First-principles data

ordered AlP0.5As0.5 in Pmn2_1, no. 31, +1.6% biaxial strain in the (001) plane / GW (G0W0@PBE) / theoretical minimum direct energy gap: 2.349 eV